Computed values

According to r²SCAN, CdMg5SSe5 (space group P31m) has an elastic constant C33 of 81.64 GPa, an elastic constant C44 of 15.88 GPa, an energy of mixing from Cd6SSe5 and Mg6SSe5 in the P31m structure of 3.321 meV/atom, a Poisson's ratio (Hill average) of 0.348, a longitudinal speed of sound in a polycrystal of 4.630 km/s and a transverse speed of sound in a polycrystal of 2.234 km/s.

According to GGA-PBEsol, ZrSc2Mg2 (space group I4/mmm) has an elastic constant C33 of 75.57 GPa, an elastic constant C44 of 57.03 GPa, a Poisson's ratio (Hill average) of 0.243, a longitudinal speed of sound in a polycrystal of 5.475 km/s, a transverse speed of sound in a polycrystal of 3.191 km/s and an elastic Debye temperature of 371.9 K.

According to HSE, NbC (space group P-6m2) has an elastic constant C33 of 772.9 GPa, an elastic constant C44 of 37.96 GPa and a Poisson's ratio (Hill average) of 0.340. As measured, NbC (Fm-3m) has a Poisson's ratio of 0.22 (298 K).

At the GGA-PBEsol level, VWO4 (space group I4_1md) shows an elastic constant C33 of 374.1 GPa, an elastic constant C44 of 126.9 GPa and a Poisson's ratio (Hill average) of 0.311.

At the GGA-PBEsol level, Ga2Au2HfBa (space group P-6m2) shows an elastic constant C33 of 113.2 GPa, an elastic constant C44 of 26.21 GPa, a Poisson's ratio (Hill average) of 0.301, a longitudinal speed of sound in a polycrystal of 3.540 km/s, a transverse speed of sound in a polycrystal of 1.889 km/s and an elastic Debye temperature of 223.4 K.

At the GGA-PBEsol level, Ga2ZnMgSr (space group I-4m2) shows an elastic constant C33 of 89.45 GPa, an elastic constant C44 of 38.82 GPa and a Poisson's ratio (Hill average) of 0.227.

According to GGA-PBEsol, MoPd2Au2 (space group P-3m1) has an elastic constant C33 of 287.6 GPa, an elastic constant C44 of 35.13 GPa, a Poisson's ratio (Hill average) of 0.410, a longitudinal speed of sound in a polycrystal of 4.091 km/s, a transverse speed of sound in a polycrystal of 1.598 km/s and an elastic Debye temperature of 215.5 K.

At the GGA-PBEsol level, Sn2Al3RuY3 (space group P-62m) shows an elastic constant C33 of 165.8 GPa, an elastic constant C44 of 81.71 GPa, a Poisson's ratio (Hill average) of 0.230, a longitudinal speed of sound in a polycrystal of 5.232 km/s, a transverse speed of sound in a polycrystal of 3.100 km/s and an elastic Debye temperature of 368.6 K.

At the GGA-PBEsol level, Au2Pd5Sb (space group I4/mmm) shows an elastic constant C33 of 216.3 GPa, an elastic constant C44 of 73.52 GPa, a Poisson's ratio (Hill average) of 0.387, a longitudinal speed of sound in a polycrystal of 4.210 km/s, a transverse speed of sound in a polycrystal of 1.807 km/s and an elastic Debye temperature of 242.5 K.

According to HSE, Pt3LaB (space group P4mm) has an elastic constant C33 of 259.7 GPa, an elastic constant C44 of 55.24 GPa and a Poisson's ratio (Hill average) of 0.335.

At the GGA-PBEsol level, Sn3Sb2As (space group I4/mmm) shows an elastic constant C33 of 142.9 GPa, an elastic constant C44 of 17.75 GPa, a Poisson's ratio (Hill average) of 0.292, a longitudinal speed of sound in a polycrystal of 3.830 km/s, a transverse speed of sound in a polycrystal of 2.077 km/s and an elastic Debye temperature of 231.0 K.

At the GGA-PBEsol level, PdRhTi4 (space group P4/mmm) shows an elastic constant C33 of 205.3 GPa, an elastic constant C44 of 96.68 GPa, a Poisson's ratio (Hill average) of 0.309, a longitudinal speed of sound in a polycrystal of 5.980 km/s, a transverse speed of sound in a polycrystal of 3.143 km/s and an elastic Debye temperature of 422.5 K.

According to GGA-PBEsol, Sn2AgPdLa (space group P4/nmm) has an elastic constant C33 of 125.7 GPa, an elastic constant C44 of 33.38 GPa, a Poisson's ratio (Hill average) of 0.350, a longitudinal speed of sound in a polycrystal of 3.937 km/s, a transverse speed of sound in a polycrystal of 1.889 km/s and an elastic Debye temperature of 222.8 K.

At the GGA-PBEsol level, Sc4SbAs3O12 (space group R3m) shows an elastic constant C33 of 95.16 GPa, an elastic constant C44 of 22.29 GPa, a highest zone-centre vibration of the computed cell of 739.5 cm⁻¹, an energy of mixing from ScAsO3 and ScSbO3 in the R3m structure of 2.295 meV/atom, a Poisson's ratio (Hill average) of 0.341 and a longitudinal speed of sound in a polycrystal of 5.627 km/s.

At the GGA-PBEsol level, Ru2Mg2P (space group P4/mbm) shows an elastic constant C33 of 189.3 GPa, an elastic constant C44 of 46.03 GPa, a Poisson's ratio (Hill average) of 0.309, a longitudinal speed of sound in a polycrystal of 6.137 km/s, a transverse speed of sound in a polycrystal of 3.227 km/s and an elastic Debye temperature of 430.7 K.

At the GGA-PBEsol level, VW2Ge3Si3 (space group I4mm) shows an elastic constant C33 of 432.3 GPa, an elastic constant C44 of 186.9 GPa, a Poisson's ratio (Hill average) of 0.180, a longitudinal speed of sound in a polycrystal of 6.521 km/s, a transverse speed of sound in a polycrystal of 4.075 km/s and an elastic Debye temperature of 556.2 K.

At the r²SCAN level, Al2Mg6Sr (space group P4/mmm) shows an elastic constant C33 of 51.53 GPa, an elastic constant C44 of 34.40 GPa, a Poisson's ratio (Hill average) of 0.256, a longitudinal speed of sound in a polycrystal of 5.768 km/s, a transverse speed of sound in a polycrystal of 3.303 km/s and an elastic Debye temperature of 377.5 K.

According to HSE, Cd6YLa (space group P4/mmm) has an elastic constant C33 of 78.34 GPa, an elastic constant C44 of 35.74 GPa, a Poisson's ratio (Hill average) of 0.296, a longitudinal speed of sound in a polycrystal of 3.467 km/s, a transverse speed of sound in a polycrystal of 1.865 km/s and an elastic Debye temperature of 214.4 K.

At the GGA-PBEsol level, In2CuNiPd (space group P3m1) shows an elastic constant C33 of 219.4 GPa, an elastic constant C44 of 23.46 GPa, a Poisson's ratio (Hill average) of 0.377, a longitudinal speed of sound in a polycrystal of 4.236 km/s, a transverse speed of sound in a polycrystal of 1.885 km/s and an elastic Debye temperature of 248.3 K.

At the HSE level, In2Pd3La (space group P6_3/mmc) shows an elastic constant C33 of 119.7 GPa, an elastic constant C44 of 29.91 GPa and a Poisson's ratio (Hill average) of 0.349.

At the GGA-PBEsol level, WTa2Si2 (space group P4/mbm) shows an elastic constant C33 of 311.0 GPa, an elastic constant C44 of 162.7 GPa, a Poisson's ratio (Hill average) of 0.267, a longitudinal speed of sound in a polycrystal of 5.577 km/s, a transverse speed of sound in a polycrystal of 3.146 km/s and an elastic Debye temperature of 422.4 K.

At the GGA-PBEsol level, W4VSi3 (space group I4/mcm) shows an elastic constant C33 of 434.3 GPa, an elastic constant C44 of 134.8 GPa, a Poisson's ratio (Hill average) of 0.280, a longitudinal speed of sound in a polycrystal of 5.942 km/s, a transverse speed of sound in a polycrystal of 3.284 km/s and an elastic Debye temperature of 454.1 K.

At the GGA-PBEsol level, Rh4Ir5 (space group I4/mmm) shows an elastic constant C33 of 567.6 GPa, an elastic constant C44 of 251.2 GPa, a Poisson's ratio (Hill average) of 0.247, a longitudinal speed of sound in a polycrystal of 5.860 km/s, a transverse speed of sound in a polycrystal of 3.398 km/s and an elastic Debye temperature of 468.2 K.

At the r²SCAN level, PtPd2CoSe6 (space group R-3) shows an elastic constant C33 of 77.62 GPa, an elastic constant C44 of 24.94 GPa, an energy of mixing from CoPd3Se6 and CoPt3Se6 in the R-3 structure of 33.68 meV/atom, a Poisson's ratio (Hill average) of 0.330, a longitudinal speed of sound in a polycrystal of 3.699 km/s and a transverse speed of sound in a polycrystal of 1.865 km/s.